1. rhombohedral ErNaS₂ (R3̄m), temp. 600 K: DFT-r2SCAN frequency below which heat is carried (50%) 67 cm-1, frequency below which heat is carried (90%) 126 cm-1
2. monoclinic ZrCu₂Ba₂Se₅ (C2/m), temp. 300 K: r2SCAN+rVV10 cubic forces at classical thermal displacements percent of harmonic 23, four phonon percent of heat carrying phonons scattering 14, tunnelling percent of conductivity 11
3. SmBi2O4Cl (P4/mmm), at 300 K: DFT-r2SCAN cubic forces at classical thermal displacements percent of harmonic 15, four phonon percent of heat carrying phonons scattering 10, tunnelling percent of conductivity 3
4. ZrAl8C7 (R-3m): DFT-r2SCAN mean phonon frequency 457 cm-1, Debye temperature of the mean phonon frequency 877 K, widest phonon gap 36 cm-1, zero point energy 85.1 meV/atom, isochoric specific heat at 298 K 0.684 J/(g K)
5. tetragonal ordered MgTe₀.₈S₀.₂ (I4̄m2): r2SCAN+rVV10 mean on site force constant (Mg) 85 N/m, mean on site force constant (Te) 98 N/m, mean on site force constant (S) 99 N/m
6. hexagonal Ca₅P₃O₁₂F (P6₃/m): DFT-r2SCAN highest polar longitudinal frequency 1128 cm-1
7. monoclinic FeCO₃ (C2/c): r2SCAN+U mean on site force constant (Fe) 153 N/m, mean on site force constant (C) 881 N/m, mean on site force constant (O) 396 N/m
8. CuMg2TeO6 (P1): r2SCAN and HSE06 electronic permittivity 3.67, ionic permittivity 6.59, refractive index 1.92, birefringence 0.087, reflectance below the gap 0.099, electronic polarisability 12.0 Å³ per formula unit
9. Zr2Ag (I4/mmm): DFT-r2SCAN resistivity at 300 K 27 μΩ cm
10. orthorhombic ZrBiAgS₄ (Imma): DFT-r2SCAN formation energy -1.0 eV per atom
11. half-Heusler BiNiY: DFT-r2SCAN band edge's slope at 300 K (valence edge at a fixed lattice) 0.07 meV/K, band edge's zero point shift (valence edge at a fixed lattice) 8 meV, band edge's shift at 300 K (valence edge at a fixed lattice) 23 meV
12. orthorhombic AlPdEr (Pnma): DFT-r2SCAN plasma energy 3.7 eV, root mean square Fermi speed 0.51 ×10⁶ m/s, states of both spins at Fermi level 0.39 per eV per atom, electron phonon coupling lambda 0.33, transport electron phonon coupling 0.33, phonon energy below which half of the transport coupling lies 12 meV
13. rhombohedral HfMnMg₂O₆ (R3), temp. 300 K: r2SCAN+U frequency below which heat is carried in 100 nm grains (50%) 89 cm-1, frequency below which heat is carried in 100 nm grains (90%) 308 cm-1
14. monoclinic SbO₂F (C2/c), temp. 600 K: DFT-r2SCAN frequency below which heat is carried in 100 nm grains (50%) 95 cm-1, frequency below which heat is carried in 100 nm grains (90%) 257 cm-1
15. monoclinic HfCu₂Sr₂S₅ (C2/m): DFT-r2SCAN mean phonon frequency (Sr) 107 cm-1, mean phonon frequency (Cu) 122 cm-1, mean phonon frequency (Hf) 100 cm-1, mean phonon frequency (S) 243 cm-1
16. monoclinic Zn₃Te₂Se (Cc): r2SCAN+rVV10 and r2SCAN elastic constant (C46) -9.2 GPa